Simulation summary

DFT-HSE06 run on Hf4CN (space group Cmmm) finished: computed band gap = 0.00 eV